Q: What does optPBE-vdW give for TiZrS3Se (space group Cm) (remark: doubtful: the gap is so narrow that the bands may be inverted)?
A: The hole effective mass mh* harmonically averaged over directions is 0.253 mₑ.

Task: estimate the r2SCAN meta-GGA result for BiAuS₂ (space group R-3m).
Answer: hole effective mass mh* harmonically averaged over directions 0.591 mₑ

Q: What does r2SCAN meta-GGA give for AlLiCs₂Cl₆ (space group P-3m1)?
A: The hole effective mass mh* harmonically averaged over directions is 2.214 mₑ.

Q: What does DFT-LDA give for Rb2SeF4Br2 (space group I4/mmm)?
A: The hole effective mass mh* harmonically averaged over directions is 0.481 mₑ.

Task: estimate the MS0 result for AlIn₂ScN₄ (space group C2/m).
Answer: hole effective mass mh* harmonically averaged over directions 0.489 mₑ

Task: estimate the AM05 result for Ba₃SrS₄ (space group R-3m).
Answer: hole effective mass mh* harmonically averaged over directions 0.563 mₑ

Task: estimate the DFT (PBEsol) result for Pb₆S₂SeTe₃ (space group C2/m) (remark: doubtful).
Answer: hole effective mass mh* harmonically averaged over directions 0.106 mₑ

Q: What does LAK give for FrBr2 (space group C2/m)?
A: The hole effective mass mh* harmonically averaged over directions is 1.010 mₑ.

Q: What does DFT-LDA give for HfCdN₂ (space group P3m1)?
A: The hole effective mass mh* harmonically averaged over directions is 0.379 mₑ.

Task: estimate the HISS result for SnSi₄Ge₅ (space group Imm2).
Answer: hole effective mass mh* harmonically averaged over directions 0.177 mₑ

Q: What does DFT (PBEsol) give for TaBiSrBaO₆ (space group R3) (remark: doubtful)?
A: The hole effective mass mh* harmonically averaged over directions is 0.543 mₑ.

Q: What does DFT-LDA give for Ga₄S₄TeSe (space group Imm2)?
A: The hole effective mass mh* harmonically averaged over directions is 1.840 mₑ.

Q: What does GAM give for Cd₂SiTe₄ (space group I-42m)?
A: The hole effective mass mh* harmonically averaged over directions is 0.564 mₑ, the Voigt–Reuss–Hill shear modulus is 11.06 GPa, the Hill-averaged Young's modulus is 28.24 GPa, the elastic modulus C11 is 32.40 GPa and the elastic modulus C12 is 11.61 GPa.

Q: What does v2-sregTM give for SnHfSi2O8 (space group C2/m)?
A: The hole effective mass mh* harmonically averaged over directions is 1.516 mₑ.

Task: estimate the r2SCAN+rVV10 result for BeCsAs (space group P6₃/mmc).
Answer: hole effective mass mh* harmonically averaged over directions 0.339 mₑ and structural energy difference relative to the C2/m form 103.0 meV atom⁻¹

Task: estimate the r2SCAN meta-GGA result for InHgCsI₆ (space group P312) (remark: doubtful).
Answer: hole effective mass mh* harmonically averaged over directions 3.467 mₑ